{"formula": "TiN(111)/monoclinic HfO2(001)/TiN(111) capacitor", "case": "model's 10 Hf atoms bonded to six O in the monoclinic HfO2(001) in a stack", "xc": "PBEsol on r2SCAN geometries", "remark": "atoms' shifts narrowly missed their lab check; one small model of the interface; the shift's zero is unsure by a few tenths of an eV; the frozen core made Hf's shifts 21% too large in test molecules", "mean ΔEB(Hf 4f) (initial state, relative to mean EB at 3–5.5 Å from the metal in monoclinic HfO2(001)) [eV]": -0.33, "minimum Hf 4f initial-state CLS relative to the average binding energy 3 to 5.5 Å from the metal in m-HfO2(001) [eV]": -0.81, "maximum initial-state contribution to the Hf 4f chemical shift with respect to the average over monoclinic HfO2(001) sites 3 to 5.5 Å from the metal [eV]": 0.01}